Calculated properties

SnSi7 (P-43m), -1% biaxial strain in the (001) plane by DFT (PBE) -> theoretical band gap 0.16 eV
HfMg4O8Si (C2/m) by DFT (r2SCAN) -> theoretical band gap 3.91 eV
MoS4Ta (P-6m2), biaxially strained by -1.2% in the (0001) plane by optB88-vdW -> theoretical band gap 0.00 eV
Hf3O8Zr (P-4m2), biaxially strained by -0.5% in the (100) plane by mBJ -> theoretical band gap 5.38 eV
AlCPr3 (Pm-3m) by DFT (r2SCAN) -> theoretical band gap 0.00 eV
gamma-CMo by BLYP -> theoretical band gap 0.00 eV; vs experiment: CMo (NaCl type, Fm-3m): band gap = 0 eV (a metal, no gap)
CdCoS2Sb2 (Pm), biaxially strained by -1% in the (001) plane by DFT (LDA) -> theoretical band gap 0.00 eV
La3NbO14TaY3 (P1), +1.6% biaxial strain parallel to (001), zero out-of-plane strain by SCAN -> theoretical band gap 3.67 eV
AsClTi (P3m1), biaxially strained by +3% in the (0001) plane by GW (G0W0@PBE) -> theoretical band gap 1.22 eV
HfSe2, sheet by DFT (LDA) -> theoretical band gap 0.33 eV
BrNbSb (P3m1), biaxially strained by +0.5% in the (0001) plane by AM05 -> theoretical band gap 0.00 eV
Bi (P4/nmm) by SCAN (remark: doubtful) -> theoretical band gap 0.00 eV; vs experiment: Bi (phase not stated): band gap = 0.8 eV (monolayer, planar honeycomb bonded to SiC(0001), topologically nontrivial gap)
ClCu2I (P3m1) by PBE0 -> theoretical band gap 2.25 eV
Hf3N8Nb5 (Fmm2), biaxially strained by -3% in the (001) plane by DFT (PBEsol) -> theoretical band gap 0.00 eV
AlAs3B2 (Cmc2_1), under 16 GPa by DFT (r2SCAN) -> theoretical band gap 0.15 eV
HfS6Sn2 (C2/m), under 3 GPa by rSCAN -> theoretical band gap 0.51 eV
Sr4Cl5F3 (P-43m) by HSE06@PBE -> theoretical band gap 6.49 eV
Al3C5Rb (Amm2) by DFT (PBEsol) -> theoretical band gap 0.00 eV
NiAs-type MoN (P6_3/mmc), biaxially strained by +3% in the (0001) plane by DFT (r2SCAN) -> theoretical band gap 0.00 eV; vs experiment: unstrained MoN (phase not stated): band gap = 0 eV (a metal, no gap)
tetragonal S2Si (I-42d) by DFT (r2SCAN) -> theoretical band gap 3.54 eV
BGa5P6 (Cm) by HSE06@PBE -> theoretical band gap 1.87 eV
cubic BaO3Zr (Pm-3m), [001]–[110] shear strain: +0.75% by optB88-vdW -> theoretical band gap 3.06 eV; vs experiment: unstrained BaO3Zr (cubic perovskite, Pm-3m): band gap = 5.3 eV
α′-Ag3In, biaxially strained by +1% in the (110) plane by revTPSS -> theoretical band gap 0.00 eV
Th2Tl (I4/mcm) by r2SCAN+D3(BJ)-ATM -> theoretical band gap 0.00 eV